rev-vdW-DF2//r2SCAN+rVV10 predicts that the etch step (*O)Si(CH3)3 + FNO(g) → (*O)SiF(CH3)2 + CH3(NO)(g) (FNO replacing CH3) on tetragonal α-cristobalite SiO2(101) slab covered by 2.4 OSi(CH3)3 and 2.4 OH per nm² (1.63 nm² surface cell) (remark: r2SCAN+rVV10 missed its lab check on barriers; a lower path may exist; a structure isn't fully relaxed) has a reverse barrier (from the adsorbed products) of 3.17 eV. RPBE//r2SCAN+rVV10 gives the etch step (*Si)GeCl3 + Cl(g) → *Si• + GeCl4(g) (Cl• breaking the last Ge-Si back bond, from the Ge side; once the site has reacted with 2 Cl2; Ge in place of the reacting Si atom) on Si(100)-(2×1), with one Cl on each dimer atom (1.18 nm² cell) (remark: r2SCAN+rVV10 missed its lab check on barriers; a lower path may exist; includes the strain of a crowded layer; its electronic state is in doubt; semilocal DFT tends to lower or remove radicals' barriers) a reverse barrier (from the adsorbed products) of 5.43 eV.